Simulation summary

Crystal & Case & Theory & Remark & W d-band center (minority spin, in the conduction band) relative to the valence band maximum [eV] & Lower edge of the minority-spin W d resonance in the conduction band relative to the valence band maximum [eV] & top of the spin-minority W d states lying in the conduction band relative to the valence band maximum [eV] & Electron occupancy of the spin-down (minority) W d level in the conduction band [%] & Minority-spin W d conduction-band level weight on W [%] \\
\hline
Zn2SnO4 (P4122) doped with 1.5×10^21 cm^-3 W on Zn sites (6.25% substitution) & r2SCAN cell dimensions of the dopant-free crystal, periodic neutral dopants on 6-coordinate sites with O ligands, local point group 2, spin-orbit effects excluded & TASK on r2SCAN geometries & not checked against measurements & 6.21 & 5.51 & 6.74 & 0.0 & 44 \\